a-SiBCN (8 at.% H, Si₂₈B₂₄N₅₄C₈H₁₀ supercell), reaction Si-C + H2 → Si-H + H-C of one molecule with one Si-C bond, one representative 1.9 Å Si–C bond, first shell of attacked Si: 3 N + 1 C, of leaving C: 2 B + 2 Si at 99°, 107° and 119° from the bond, values at the reaction saddle point by r²SCAN+rVV10 (remark: the glass is a bond-switching model; other bonds change too) => net atomic charge on the attacked Si (Bader) 3.01 e, partial charge (Bader) on the leaving C -2.44 e, net atomic charge of the molecule's attacking H from Bader analysis -0.40 e, net atomic charge of the transferred H from Bader analysis 0.05 e